Calculated properties

We ran r²SCAN on B19 WIr (Pmma) (biaxially strained by +1.5% in the (100) plane, cell otherwise fixed) and found that its computed E_gap is 0.00 eV.

We ran r²SCAN on TiMoCSi (Pmm2) and found that its computed E_gap is 0.00 eV.

When Zr8Pt2AgAu (I4/mmm) (under biaxial strain of -1.6% in the (100) plane) is calculated with HSE06, the computed E_gap is 0.00 eV.

We ran HSE06 on tetragonal zirconium oxide sulfide and found that its computed E_gap is 1.62 eV.

We ran HISS on C49 titanium disilicide (Cmcm) (under biaxial strain of +1% in the (100) plane) and found that its computed E_gap is 0.00 eV. In experiments on unstrained TiSi2 (C49, Cmcm), the band gap is 0 eV (metallic, no gap).

We ran r²SCAN on ScAsS (P4/nmm) and found that its computed E_gap is 0.00 eV.

We ran HSE06 on YInAl2N4 (I-4) and found that its computed E_gap is 2.99 eV.

We ran DD-RSH-CAM on BiAlO2S (P4mm) and found that its computed E_gap is 3.45 eV.

We ran HISS+SOC on VMo2B2 (P4/mbm) and found that its computed E_gap is 0.00 eV.

We ran DSH on 21R-carborundum (uniaxial strain ∥ [1-100]: +1.2%) and found that its computed E_gap is 2.92 eV. In the lab, unstrained SiC (21R, R3m) shows a band gap of 2.86 eV (4.2 K, indirect, exciton gap (exciton binding energy not added)).

When YZr2Ni2 (I4/mmm) (on the lattice of YTa2Ni2) is calculated with GGA-PBEsol, the computed E_gap is 0.00 eV.

We ran GGA-PBEsol on La3CuAl3Ge2 (P-62m) and found that its computed E_gap is 0.00 eV.